Computed values

ordered Ga0.25Al0.75Sb (space group P-43m, cubic) by r²SCAN+D4 -> density 4.56 g/cm3, energy relative to the most stable decomposition products 3 meV per atom